{"compound": "HfSnGe2Si2N8", "space_group": "No. 1", "system": "neutral Si-site vacancy (V(Si)) (site 2 of 2), vs. pure elements, 28 atoms/cell", "method": "r2SCAN meta-GGA", "formation energy [eV]": 9.13}
{"compound": "PdPtTe2Se2", "space_group": "No. 156", "system": "neutral Pt-site vacancy (V(Pt)), vs. pure elements, 24 atoms/cell", "method": "PET-MAD-S 1.6 (machine-learned potential)", "formation energy [eV]": 2.04}
{"compound": "W2GeSi3", "space_group": "No. 65", "system": "neutral Si-site vacancy (V(Si)) (next to 2 Ge, 3 Si and 5 W), vs. pure elements, 24 atoms/cell", "method": "DFT (PBE)", "remark": "doubtful: it includes the strain energy of another functional's geometry", "formation energy [eV]": 2.04}
{"compound": "CdZnTe2", "space_group": "No. 156", "system": "neutral H at an interstitial site (H(i)), vs. pure elements, 36 atoms/cell", "method": "optB88-vdW", "remark": "doubtful: it includes the strain energy of another functional's geometry", "formation energy [eV]": 2.12}